Simulation summary

According to DFT (LDA), AlInSc2N4 (space group P4mm) (+2.25% (001) biaxial strain) has a theoretical bandgap energy of 0.24 eV.